First-principles data

rev-vdW-DF2 predicts that CHOH(ads) → COH(ads) + H(ads) on the Mo(110) surface (remark: not checked against measurements) has a reaction energy (each species adsorbed separately) of -0.76 eV.
optB88-vdW//rev-vdW-DF2 predicts that splitting of BHOC(CH<sub>3</sub>)(CHC(CH<sub>3</sub>)(O))* on Ru(0001) into co-product adsorbates acetylacetonate (acac*) and BH* (acac: acetylacetonate) (remark: not checked against measurements) has a reaction energy (each species adsorbed separately) of 0.48 eV.